Computed values

GFN1-xTB (tight binding) predicts that monoclinic S$_{8}$SnTi$_{2}$Zr (space group C2/m) (uniaxial [100] strain of -1.5%) (remark: doubtful: it relaxed to a cell whose proportions differ from the given one's by over 8%) has an energy relative to the unstrained cell of 0.846 meV/atom and a uniaxial stress, positive in tension of -0.626 GPa.
r2SCAN+D4 predicts that cubic CdF$_{3}$Rb (space group Pm$\bar{3}$m) (cell parameters taken from RbZnF$_{3}$) (remark: without LO-TO splitting) has a highest zone-center phonon frequency of 675 cm⁻¹.